DFT results

We ran DD-PBE0 on HSE06 geometries on W on Hf's site next to a vacancy of O in monoclinic HfO2 (P21/c) (charge -2, spin 1, on the O site with 3 Hf at a mean 2.08 Å, about C1 symmetry, nucleus: O with 3 Hf at 2.08 to 2.22 Å and 1 W at 2.18 Å, 2.18 Å from the atom with the most spin) (remark: the ground state is unsure) and found that its isotropic ¹⁷O hyperfine coupling a is -0.08 MHz, its axial ¹⁷O hyperfine coupling b (A∥ = a + 2b) is -3.17 MHz, its quadrupole coupling eQVzz/h of ¹⁷O is -1.91 MHz and its net spin on the atom (in its Voronoi cell) is 0.074 electrons. When the complex formed by a substitutional N atom and a substitutional Se atom in Si (elemental silicon) (net spin 0 μB at charge +1 and 1 μB at charge 0) is calculated with DD-r²SCAN (remark: depends on the cell's size; such values missed their lab check), the relaxation energy (charge +1, from the geometry of charge 0) is 0.02 eV, the Huang Rhys factor (charge +1, from the geometry of charge 0) is 0.89, the effective phonon energy (charge +1, along the +1/0 configuration coordinate) is 25 meV, the relaxation energy (charge 0, from the geometry of charge +1) is 0.02 eV, the Huang Rhys factor (charge 0, from the geometry of charge +1) is 0.84 and the effective phonon energy (charge 0, along the +1/0 configuration coordinate) is 24 meV.